DFT results

formula & space group & system & functional & result \\
\hline
K$_{2}$TaNbS$_{6}$ (potassium tantalum niobium sulfide) & Fm$\bar{3}$m, cubic & - & PBE & energy relative to the Pmm2 structure 19.94 meV/atom \\
AlNb$_{4}$C$_{3}$ MAX phase & - & at 4 gigapascals & PBEsol & change in volume -1.667 % \\
W$_{6}$Mo intermetallic & Fmmm, orthorhombic & - & GFN1-xTB (tight binding) & bulk modulus 244 GPa \\
KLiMn$_{3}$O$_{6}$ (potassium lithium manganese oxide) & C2, monoclinic & at 8 gigapascals & PBEsol & largest spin moment on one atom 3.384 μB \\
SnGeO4 & Cmmm & -2% biaxial strain in the (001) plane & PBEsol & theoretical smallest direct gap 1.152 eV \\
LiTlSn2As4 & I-4 & at 3 GPa & GLLB-SC & mean electron effective mass 0.04 electron masses \\
LaCo$_{2}$NiIn$_{6}$ intermetallic & Pmmn, orthorhombic & - & PBE & lattice constant a 4.452 Å; lattice constant b 7.544 Å; lattice constant c 12.30 Å \\
SrAl$_{2}$ZrO$_{6}$ (strontium aluminum zirconium oxide) & R32, rhombohedral & - & PBEsol & volume 10 Å³ per atom \\
Sn$_{2}$Bi$_{2}$Te$_{5}$ (tin bismuth telluride) & Cm, monoclinic & - & PET-MAD-S 1.6 (machine-learned potential) & shear modulus (Hill average) 13.70 GPa; Young's modulus (Hill average) 35.44 GPa; Poisson's ratio (Hill average) 0.294; longitudinal speed of sound in a polycrystal 2.639 km/s; transverse speed of sound in a polycrystal 1.427 km/s; elastic Debye temperature 144.3 K \\
RbO$_{4}$I & F$\bar{4}$3m, cubic & at 6 gigapascals & PBE0 & theoretical smallest direct gap 4.200 eV \\
Mo$_{3}$Ag intermetallic & Pm$\bar{3}$m, cubic & - & PBEsol & volume 15 Å³ per atom \\
TiMnN & I-4m2 & - & MACE-MPA-0 (machine-learned potential) & formation energy -0.8 eV per atom \\